Computed values

formula, space group, system, theory, result, experimental value
SiHCl₃, Pnma, -, r2SCAN+rVV10, mass density 1.89 g cm⁻³; energy relative to competing phases -11 meV/atom; cohesive energy of the solid 3.36 eV per atom, -
ReRuSiP, P2₁, -, r²SCAN, mass density 10.58 g cm⁻³; energy relative to competing phases 106 meV/atom; cohesive energy of the solid 5.90 eV per atom, -
ZnNi3O4, Pm-3m, -, r²SCAN, mass density 6.90 g cm⁻³; energy relative to competing phases 30 meV/atom; cohesive energy of the solid 4.60 eV per atom, -
CaHfCl₆, P312, -, r2SCAN+rVV10, mass density 3.15 g cm⁻³; energy relative to competing phases -4 meV/atom; cohesive energy of the solid 4.51 eV per atom, -
WCo₇P₂, I4/mmm, -, r²SCAN, mass density 9.73 g cm⁻³; cohesive energy of the solid 4.99 eV per atom; total DOS at the Fermi energy 0.475 per eV per atom, -
Ti₂MoCu₂, I4/mmm, -, r²SCAN, mass density 7.40 g cm⁻³; energy relative to competing phases -20 meV/atom; cohesive energy of the solid 4.72 eV per atom; total DOS at the Fermi energy 0.65 per eV per atom, -
Ruddlesden–Popper Na₂La₂Ti₃O₁₀, -, -, r²SCAN, mass density 4.94 g cm⁻³; cohesive energy of the solid 6.36 eV per atom, -
Na₅CoO₄, C2, -, r²SCAN, mass density 2.92 g cm⁻³; energy relative to competing phases 48 meV/atom; cohesive energy of the solid 3.55 eV per atom, -
zircon-type TmCrO₄, -, -, PBE, mass density 6.07 g cm⁻³; energy relative to competing phases -39 meV/atom; total DOS at the Fermi energy 0.69 per eV per atom, -
CaFeAs₂, P1̄, -, r²SCAN, mass density 5.07 g cm⁻³; energy relative to competing phases -26 meV/atom; cohesive energy of the solid 3.85 eV per atom; total DOS at the Fermi energy 0.05 per eV per atom, -
LiPd₂AlO₆, C2/m, -, r2SCAN+rVV10, mass density 5.28 g cm⁻³; energy relative to competing phases 77 meV/atom; cohesive energy of the solid 4.61 eV per atom, -
AgAsS₂, P2₁/c, -, PBE, mass density 4.46 g cm⁻³; energy relative to competing phases 15 meV/atom; cohesive energy of the solid 3.02 eV per atom, "AgAsS2 (smithite, C2/c): density = 4.88 g/cm³"
Lu2OsCl2, R-3m, no spin, r2SCAN+rVV10, mass density 9.24 g cm⁻³; cohesive energy of the solid 5.41 eV per atom; total DOS at the Fermi energy 0.564 per eV per atom, -
AcAuN, C2/m, -, r2SCAN+rVV10, mass density 11.09 g cm⁻³; energy relative to competing phases 161 meV/atom; cohesive energy of the solid 4.97 eV per atom; total DOS at the Fermi energy 0.11 per eV per atom, -
La3BN4, Pnma, -, r²SCAN, mass density 6.41 g cm⁻³; energy relative to competing phases 41 meV/atom; cohesive energy of the solid 6.16 eV per atom, -
FeSi-type CrGe, -, NM calculation, r²SCAN, mass density 7.92 g cm⁻³; cohesive energy of the solid 3.47 eV per atom; total DOS at the Fermi energy 1.10 per eV per atom, -